Simulation summary

Task: estimate the HSE06 on r2SCAN+rVV10 geometries result for o-ZrO2 (Pca2₁, polar) ((111) film at -2% biaxial strain, uniform polarization reversal through the tetragonal structure) (remark: not checked against measurements).
Answer: switching barrier 29.2 meV per formula unit

Task: estimate the LDA on r2SCAN+rVV10 geometries result for a free-standing (100) film of 6 cation layers cut from polar orthorhombic (Pca21) HfO2 (polar axis c, 1×2 cell, bare, doped with 1 La for Hf and 1 interstitial H per 51 Å² cell, dopants in the middle layers) (remark: not checked against measurements; the doped film is only metastable).
Answer: solution energy (taking up hexagonal La2O3 and H2O and giving off monoclinic HfO2) 0.297 eV per La and magnitude of the change on doping in the vacuum-level step 0.13 eV

Task: estimate the r2SCAN with semicore states result for a Ga atom (bonded to 4 O at 1.82 to 1.92 Å) in amorphous 1:3:2 indium-gallium-zinc oxide (defect-free, quenched sample 2) (remark: such values missed their lab check; a learned potential made the glass).
Answer: quadrupole coupling C_Q of ⁷¹Ga -11.3 MHz

Task: estimate the r2SCAN+rVV10 result for a freestanding (011)-oriented HfO2 thin film 8 cation layers thick, cut from the ferroelectric orthorhombic Pca2_1 phase (polar axis c, 1×2 cell, with 3 × (F⁻ added on the positive face and O replaced by F on the negative face) per 74 Å² cell) (remark: not checked against measurements; it may have no barrier to the lower form; only metastable).
Answer: change from the bulk in the spacing between cation layers 7 and 8 (counted from the polarization's positive face) -6.0 %